DFT results

HfNb2VC4 (R3m), -1% biaxial strain in the (0001) plane
functional: MACE-MPA-0 (machine-learned potential)
V/N: 11 Å³ per atom

AlBNP (P-6m2), +2% uniaxial strain along [11-20]
functional: CHGNet 0.3.0+D3(BJ) (machine-learned potential)
strain energy per atom: 0.270 meV per atom
applied uniaxial stress (σ > 0 for tension): 2.920 GPa

HfVTi₂O₈ (Cmm2)
functional: SevenNet-0 (machine-learned potential)
lowest optical-branch frequency at the BZ center (negative for an imaginary mode): -119.2 1/cm

Ni₂GeSi (Pmc2₁), biaxially strained by +2.4% in the (001) plane, cell otherwise fixed
functional: PBEsol
average DOS within approximately ±0.2 eV of the Fermi level: 0.312 states/eV per atom
strain energy per atom: 14.91 meV per atom
mean in-plane stress σ_∥ (positive = tensile): 7.834 GPa

In₇P₆As (Cm)
functional: PBE
hole effective mass m_h* harmonically averaged over directions: 0.122 m0

Sr₂CrVO₆ (Fm-3m)
functional: PBE
lattice parameter a: 7.729 Å
mass density: 5.383 g cm⁻³
mean NN distance: 2.076 Å

EuSrNF (R3m)
functional: SevenNet-0 (machine-learned potential)
lowest optical-branch frequency at the BZ center (negative for an imaginary mode): 84.34 1/cm

V₄Ru₃Cu₉ (P-6m2)
functional: PBE
enthalpy of formation: 0.1 eV per atom